Calculated properties

Within Stillinger-Weber (force field), wurtzite cadmium sulfide (sheared by +4.5% between the [11-20] and [0001] axes) is found to have a lowest optical phonon frequency at Γ (imaginary shown as negative) of 95.72 cm-1.